Simulation summary

compound; system; functional; remark; reaction threshold energy from thermochemistry at 0 K [eV]
the gas-phase dissociative electron attachment e⁻ + OsS → Os + S⁻; -; PBE0-D3(BJ)//ωB97X-D3(BJ); "not checked against measurements; includes a large, rough spin-orbit shift"; 2.11
the gas-phase dissociative electron attachment e⁻ + Ni(CNMe) → Ni + CNMe⁻ (as loosely held pieces); CNMe: methyl isocyanide; CCSD(T)//ωB97X-D3(BJ); "not checked against measurements; some of this molecule's thresholds have a large triples correction"; 2.16
reaction SbI₂(g) + e⁻ → SbI⁻(g) + I(g); -; PBE0-D3(BJ)//ωB97X-D3(BJ); not checked against measurements; 0.49
electron-impact dissociative attachment of CrO₂(NH₂)₂ gas forming CrO(NH₂)₂ and O⁻; -; ωB97M-V//ωB97X-D3(BJ); "not checked against measurements; unsure, as CCSD(T) disagrees; the double hybrid and the other functionals disagree; a structure keeps a stray imaginary mode"; 2.79
reaction IrF₄(g) + e⁻ → IrF₃⁻(g) + F(g); -; r²SCAN-D4//ωB97X-D3(BJ); "not checked against measurements; a ground state's spin is unsure"; 1.51
the gas-phase dissociative electron attachment e⁻ + Si(CF3)Cl3 → Si(CF3)Cl2 + Cl⁻; -; r²SCAN-D4//ωB97X-D3(BJ); not checked against measurements; 1.04
gas-phase DEA channel Ag(N₂) + e⁻ → Ag⁻ + N₂; -; ωB97M-V//ωB97X-D3(BJ); not checked against measurements; -1.09
gas-phase dissociative ionization e⁻ + BMe(OMe) → BMe⁺ + OCH3 + 2 e⁻; -; r²SCAN-D4//ωB97X-D3(BJ); not checked against measurements; 13.22
the gas-phase dissociative ionization e⁻ + Ni(CO)2(thf) → Ni(CO)2 + THF⁺ + 2 e⁻; thf: tetrahydrofuran; r²SCAN-D4//ωB97X-D3(BJ); not checked against measurements; 9.87
gas-phase dissociative electron attachment e⁻ + ZrCp(NH2) → ZrCp⁻ + NH2; -; ωB97M-V//ωB97X-D3(BJ); "not checked against measurements; spin-contaminated"; 3.78
gas-phase dissociative electron attachment e⁻ + GeCl3(OMe) → GeCl3⁻ + OCH3; -; B2GP-PLYP-D3(BJ)//ωB97X-D3(BJ); not checked against measurements; -0.11
gas-phase dissociative electron attachment e⁻ + HfCl4(py) → HfCl3(py)⁻ (rearranged) + Cl; py: pyridine; ωB97M-V//ωB97X-D3(BJ); not checked against measurements; 2.63